Computed values

LDA predicts that aluminum at the gallium position (Al_Ga) (next to 6 Cr, 4 Ga and 4 Mn) in Cr₃Ga₂Mn (P4mm, No. 99) (substituted fraction x = 1/8) (remark: doubtful: it includes the strain energy of another functional's geometry) has an energy of substitution of -0.3 eV.

r2SCAN gives cadmium at the copper position (Cd_Cu) in CuNi₃ (C2/m, No. 12) (substituted fraction x = 1/9) an energy of substitution of 0.7 eV.

PBEsol gives hafnium at the titanium position (Hf_Ti) in CuMoTiZr (F4̄3m, No. 216) (substituted fraction x = 1/8) an energy of substitution of 0.0 eV.

mBEEF gives Ta substituting for Al in rhombohedral LaAlO3 (R-3c) (1 in 8) (remark: doubtful: it includes the strain energy of another functional's geometry) an energy of substitution of 4.6 eV.

optB88-vdW predicts that Cu substituting for Mg (site 2 of 5) in Mg15Sb (P-6m2) (1 in 45) (remark: doubtful: it includes the strain energy of another functional's geometry) has an energy of substitution of 0.2 eV.

HSE06 gives substitutional iron (Fe_Nb) in body-centered cubic Nb (substituted fraction x = 1/32) (remark: doubtful: it includes the strain energy of another functional's geometry) an energy of substitution of 1.3 eV.

mBEEF predicts that tungsten at the molybdenum position (W_Mo) in MoN₄TiV₂ (P3m1, No. 156) (substituted fraction x = 1/4) (remark: doubtful: it includes the strain energy of another functional's geometry) has an energy of substitution of 0.2 eV.

r2SCAN gives tantalum at the zirconium position (Ta_Zr) in AgIn₂Zr (P4/mmm, No. 123) (substituted fraction x = 1/8) (remark: doubtful) an energy of substitution of 2.0 eV.